Calculated properties

Task: estimate the r2SCAN meta-GGA result for Au3AgSn4 [R3] (remark: doubtful: it includes the strain energy of another functional's geometry).
Answer: formation energy -0.02 eV per atom

Q: What does MACE-MPA-0 (machine-learned potential) give for Cd6S5Te [P3m1]?
A: The formation energy is -0.60 eV per atom.

Task: estimate the SCAN result for TaMoCN [Pmm2] (remark: doubtful: it includes the strain energy of another functional's geometry).
Answer: formation energy -0.63 eV per atom

Q: What does PBE+U give for orthorhombic MgGdAl2 [Pnma]?
A: The formation energy is -0.30 eV per atom.

Task: estimate the r2SCAN meta-GGA result for orthorhombic ordered W0.25Mo0.75Te2 [Pmm2] (remark: doubtful: it includes the strain energy of another functional's geometry).
Answer: formation energy -0.25 eV per atom

Q: What does GGA-PBE give for hexagonal Co5Ru3 [P-6m2]?
A: The formation energy is 0.12 eV per atom.

Q: What does GGA-PBEsol give for hexagonal TiNb5N6 [P-6m2]?
A: The formation energy is -1.43 eV per atom.

Task: estimate the rev-vdW-DF2 result for SnGe3Se2Te2 [Pm].
Answer: formation energy -0.20 eV per atom

Task: estimate the r2SCAN meta-GGA result for BaPbO3 [Imma] (started as C2/m) (remark: doubtful: it includes the strain energy of another functional's geometry).
Answer: formation energy -1.96 eV per atom

Task: estimate the GGA-PBE result for trigonal PbSiCSn [P3m1].
Answer: formation energy 0.63 eV per atom

Task: estimate the MACE-MPA-0 (machine-learned potential) result for a two-dimensional (2D) nanosheet of ordered GaSe0.5S0.5.
Answer: formation energy -0.55 eV per atom

Task: estimate the PBE+D3 result for rhombohedral ordered Mg0.4Zn0.6S0.6Se0.4 [R3m] (remark: doubtful: it includes the strain energy of another functional's geometry).
Answer: formation energy -1.03 eV per atom

Q: What does SevenNet-0 (machine-learned potential) give for monoclinic ZrGeO4 [P21] (remark: doubtful: it relaxed to a cell whose proportions differ from the given one's by over 8%)?
A: The formation energy is -2.42 eV per atom.

Task: estimate the GGA-PBE result for orthorhombic Cs2Au2Br5F [Fmm2].
Answer: formation energy -1.11 eV per atom

Task: estimate the optB88-vdW result for monoclinic ordered Sn0.5GeSi1.5N4 [Pm] (remark: doubtful: it includes the strain energy of another functional's geometry).
Answer: formation energy -0.59 eV per atom

Task: estimate the PBEsol+D4 result for Au2BiCl [R3m] (remark: doubtful: it relaxed to a cell whose proportions differ from the given one's by over 8%).
Answer: formation energy 0.16 eV per atom